Computed values

At the DFT-r2SCAN level, the (0001) ScTlB surface in R-3m, rhombohedral shows a γ_surf of 0.61 J m⁻².

According to DFT-r2SCAN, the (010) Pb3Pt2Sn5O20 surface in Cmmm, orthorhombic has a γ_surf of 1.19 J m⁻².

At the DFT-PBEsol level, the (001) surface of HfCd in Cmcm shows a γ_surf of 1.43 J m⁻².

At the DFT-r2SCAN level, the (110) CaTaSbO6 surface in Pna2_1, orthorhombic shows a γ_surf of 1.30 J m⁻².

At the DFT-r2SCAN level, the (320) orthorhombic ZnSnN2 surface in Pna2_1, orthorhombic (remark: may be polar) shows a γ_surf of 1.69 J m⁻².

According to DFT-r2SCAN, the (116) surface of InAlSb2 in I-42d has a γ_surf of 0.63 J m⁻².

At the DFT-r2SCAN level, the (110) surface of YPd2Si in Pnma shows a γ_surf of 1.42 J m⁻².

At the DFT-r2SCAN level, the (211) C15b ZrCu5 surface shows a γ_surf of 1.86 J m⁻².

According to r2SCAN+rVV10, the (001) surface of Cu2GeTeSe2 in Cc has a γ_surf of 0.50 J m⁻².

According to DFT-r2SCAN, the (3-10) CsBaSr2Mg7Al9N16 surface in P1, triclinic has a γ_surf of 1.19 J m⁻².

According to DFT-r2SCAN, the (20-23) Ru2B surface in P-6m2, hexagonal has a γ_surf of 3.04 J m⁻².

At the DFT-r2SCAN level, the (11-20) La3Lu3MoSb2 surface in P-62m, hexagonal shows a γ_surf of 0.90 J m⁻².